First-principles data

* Pb₃GeSn₂S₂Se₄ (Amm2): HLE17 mean electron effective mass 0.37 electron masses
* KMg₂InSe₂S₂ (Fmm2): LDA mean electron effective mass 0.20 electron masses
* Sr₃Sc₂Au₂O₅Se₂ (I4/mmm): r²SCAN mean electron effective mass 0.39 electron masses
* K5H4I (Immm): r²SCAN (remark: doubtful) mean electron effective mass 0.71 electron masses